Computed values

Compound	Space group	Theory	E_f [eV atom⁻¹]
HfVSi2	Pmmm	DFT-PBEsol	-0.39